Simulation summary

1. In5NAs3Sb(11-20) surface [R3m, no. 160], 6.3 Å thick film: SG4 (remark: doubtful: it includes the strain energy of another functional's geometry) surface energy 0.41 J m⁻²
2. SnGe3Te4 [Pm, no. 6], Te_Ge× defect (site 2 of 3), 32-site supercell, all Δμ = 0 relative to the elemental phases: LDA (remark: doubtful: it includes the strain energy of another functional's geometry) formation energy 0.81 eV
3. AgRh5Se8 [I-4m2, no. 119], V_Rh× defect (6-fold site), 28-site supercell, all Δμ = 0 relative to the elemental phases: BEEF-vdW (remark: doubtful: it includes the strain energy of another functional's geometry) formation energy 1.62 eV
4. CaAuZn3 [I4mm], (100) surface, 8.1 Å film: r2SCAN surface energy 0.94 J m⁻²
5. fluorite-type platinum dialuminide, Cr_Pt defect, substituted fraction x = 1/8: optB88-vdW density of electronic states g(E) within roughly 0.4 eV on either side of the Fermi level 0.462 states/eV per atom, spin polarisation of the electronic states near the Fermi level -9.42 %, net magnetic moment of the simulation cell (spin only) 3.138 μ_B, maximum local spin moment 2.845 μ_B
6. YB2C2 [I4/mcm], (101) surface, 8.5 Å film: r2SCAN average nearest-neighbor distance 1.699 angstrom, distance between the top and bottom atomic planes of the slab 7.078 angstrom, minimum interatomic distance 1.406 angstrom
7. MoReSn2S8 [P-6m2]: HSE06+D3(BJ) formation enthalpy -0.43 eV per atom
8. Pt3Ga(101) surface [I4/mcm, no. 140], 11.2 Å thick film: HSE06 calculated band-gap energy 0.00 eV
9. Ti10Al3Sb3 [P-62m, no. 189]: r2SCAN+SOC density of electronic states g(E) within roughly 0.4 eV on either side of the Fermi level 0.778 states/eV per atom
10. Rb2BaCd2Se4 [C2/m, no. 12]: mBJ calculated band-gap energy 2.66 eV
11. MgPtO3 [R3c, no. 161]: PBEsol (remark: doubtful) ⟨ε∞⟩ 9.348, long-wavelength refractive index n∞ averaged over polarisation directions 3.057
12. MgScGa [Pnma], (001) surface, 8.3 Å film: r2SCAN workfunction 3.99 eV
13. hexagonal KRbCs₄Sb₂ [P6̄m2], neutral potassium antisite on the rubidium site, relative to the pure elements, supercell of 32 atoms: HSE06 (remark: doubtful: it includes the strain energy of another functional's geometry) formation energy -0.11 eV
14. NaAg4Cl5(100) surface [I4/mmm, no. 139], 3.9 Å thick film: vdW-DF-cx ionization energy 5.84 eV
15. SnSeTe, In_Sn defect in a sheet, substituted fraction x = 1/8: r2SCAN+rVV10 (remark: doubtful) workfunction 5.59 eV
16. barium trisulfide [Aea2, no. 41]: LDA formation enthalpy -1.21 eV per atom